Computed values

the aqueous cleavage of the Si-Si bond of Si(SiH3)2(OH)-SiH3 (a cluster model of silicon) by HF (3 further explicit waters, etchant at 1 mol/L, associative path) was studied in ωB97M-V/C-PCM//B3LYP-D4 (remark: this method missed its lab check), where its Gibbs free energy of the reactant complex relative to the separated reactants at 25 °C equals 20.5 kJ/mol, its Gibbs activation energy ΔG‡ of TS1 measured from the separate reactants (2 H transfers with formation of the Si-F bond, 25 °C) equals 76.6 kJ/mol, its Gibbs free energy of the intermediate (adduct) relative to the separated reactants at 25 °C equals 74.7 kJ/mol, its relative Gibbs energy of TS2 at 25 °C (Si-Si bond cleavage and 2 H transfers, separated reactants = 0) equals 105.5 kJ/mol and its ΔG of the product complex vs. separated reactants (25 °C) equals -84.0 kJ/mol.
An In atom (bonded to 6 O; 3.43 Å from the defect) at interstitial H (charge +1; as a hydroxyl; nearest metals Ga at 2.3 Å, Zn at 2.6 Å, In at 2.8 Å, In at 2.9 Å and In at 3.0 Å) in amorphous InGaZnO4 was studied in r2SCAN meta-GGA (remark: such values missed their lab check, which had only other elements; a learned potential made the glass; includes a lasting rearrangement of the glass), where its ¹¹⁵In NQCC (C_Q) equals 134 MHz and its quadrupolar asymmetry equals 0.73.
Within r2SCAN meta-GGA, the Al adatom on Al/Zr-terminated L12 Al3Zr(111) (ideal cut) (remark: this method missed its lab check on pure metals' adatoms; uses lower magnetic states in which it wasn't relaxed) is found to have a diffusion barrier E_m of 0.49 eV and a total activation energy of diffusion (E_form + E_mig), stoichiometric crystal at 300 °C of 1.35 eV.
Within HISS, an As dopant on an O site in α-quartz silica (overall spin moment 1 μB when the defect charge is +2, 0 μB when it is +1, metastable arrangement when it is +2) (remark: the spin is unsure; a lower state was found; such values missed their lab check) is found to have an E_rel (q = +2, from the q = +1 geometry) of 1.60 eV and an E_rel (q = +1, from the q = +2 geometry) of 1.78 eV.
an isolated slab with 6 metal-atom layers built from bulk antipolar Pbca ZrO2 in the (100) orientation (hkl in the 10.1 × 5.3 × 5.1 Å cell setting, 3 H2O/27 Å² adsorbed on each face) was studied in r2SCAN+rVV10 (remark: not checked against measurements), where its mean bond distance from surface O to its 4 nearest-neighbor cations equals 2.18 Å, its average Bader charge of 4-fold coordinated surface O equals -1.35 e, its mean d(M–OH) for surface OH bonded to 1 cation equals 2.03 Å, its average Bader charge on surface OH species coordinated to 1 metal atom equals -0.66 e, its mean d(M–OH) for surface OH bonded to 2 cations equals 2.16 Å and its average q_Bader of surface OH bound to 2 cations equals -0.69 e.
the elementary step BH3* + I* → BH2* + HI* on Mo(110) was studied in rev-vdW-DF2 (remark: not checked against measurements), where its energy change of the surface reaction, each species adsorbed on its own equals 2.25 eV.
Within r2SCAN+rVV10, the etch step *Hf + *OH + HBr(g) → *Hf-Br + H2O(g) (HBr turning OH into H2O) on hydroxylated (-111) surface of monoclinic HfO2, with 2.3 terminal OH, 2.3 bridging OH and 2.3 H2O per nm² (in-plane supercell area: 1.31 nm2) is found to have an equilibrium length of the newly formed Hf-Br bond in the optimized product structure of 2.77 Å.
Within r2SCAN meta-GGA, titanium disilicide [Fddd, orthorhombic] (C54 crystal, b axis shortest and c longest, [0-11](011) shear loading, all stresses but the applied shear relaxed) (remark: not checked against measurements) is found to have a γ_eng at τ_peak of 24.5 %.
H at an interstitial site in amorphous In-Zn oxide (In:Zn = 2:1 at. ratio) (168-atom supercell, sample 5, E_F at the CBM, referenced to ½H2) was studied in HISS (remark: a learned potential made the glass; not checked against measurements), where its formation energy E^f[X^q] of the lowest-energy site, q = +1 equals -1.27 eV and its formation energy E_f at the most favorable site for charge -1, with the -1 state restricted to the hydride equals 0.28 eV.
Within RPBE on r2SCAN geometries, Cu migration by the vacancy mechanism in NbB2 [P6/mmm] (on Nb's site, paired with a vacancy of Nb) (remark: not checked against measurements; activation energies built on it missed their lab check) is found to have a migration barrier within the (001) plane of 4.97 eV, an E_m (3D), upper bound of 7.81 eV and an E_saddle,max (solute hops) − E_min (solute–vacancy pair) of 4.97 eV.
a free-standing (101) slab of monoclinic (P21/c) Hf0.5Zr0.5O2 with 7 cation layers (Hf and Zr alternating from plane to plane, clean and uncapped) was studied in LDA on r2SCAN+rVV10 geometries (remark: not checked against measurements), where its surface energy γ (mean of both faces) equals 1.94 J m⁻², its energy with respect to the bulk monoclinic (P21/c) phase equals 710.0 meV per cation and its absolute vacuum-level difference between the two surfaces equals 0.01 eV.
the gas-phase reaction AsH2(NEtMe) → AsH2(NHMe) + C2H4 was studied in PBE0-D3(BJ) (remark: not checked against measurements), where its heat of reaction at 298 K (ΔH, negative if exothermic) equals 90.8 kJ/mol and its entropy change of the reaction at 298 K and 1 bar equals 162 J/(mol K).
Within harmonic transition-state theory on r2SCAN+rVV10//rev-vdW-DF2, the elementary step CH2C(CH)NC(CH3)NC(CH2)CH2* → CH2C(CH2)NC(CH3)NCCH2* + CH* on Ni-terminated δ-phase Ni2Si(100) (b < a < c setting) (remark: the same calculation in rev-vdW-DF2 missed its lab check on barriers) is found to have a log10 of the forward rate coefficient in s⁻¹ at 200 °C of -1.9, a log10 of the forward rate coefficient in s⁻¹ at 300 °C of 0.8, a log10 of the forward rate coefficient in s⁻¹ at 400 °C of 2.7 and a log10 of the reverse rate constant in s⁻¹ at 300 °C, per site at unit coverages of 7.2.
Within r2SCAN meta-GGA, H impurity at the (21-31) twin boundary of hcp Ru (0.93 nm² per solute atom) (remark: only its sign was checked against measurements; the host has moments that may be an artifact) is found to have a Rice-Wang strengthening energy per solute atom (positive = strengthening, negative = embrittling), solute left at its as-cleaved site of -0.52 eV and a W_sep(segregated) − W_sep(clean), as-cleaved solute position of -0.09 J m⁻².
tetragonal P42/nmc HfO2 with Mn substituting 6.25% of the cation sites and charge-compensating vacancies on 3.12% of the O sites (zero external stress, random alloy modelled by one Hf30Mn2O62 SQS) was studied in DFT-LDA (remark: the same calculation in r2SCAN+rVV10 missed its lab check; the tetragonal cell is distorted, and is tetragonal only on average), where its mean static relative permittivity at constant strain equals 27.3, its ε_min^S (static, smallest principal value) equals 23.9, its middle principal static relative permittivity at fixed strain equals 26.9 and its maximum principal value of the clamped static dielectric tensor (constant strain) equals 31.0.
Ti-doped m-Hf0.5Zr0.5O2 (P21/c), 6.25 cat% Ti (zero external stress, random alloy modelled by one Hf15Zr15Ti2O64 SQS) was studied in r2SCAN+rVV10, where its mass density equals 7.810 g/cm3 and its effective IR-active phonon frequency equals 341 cm^-1.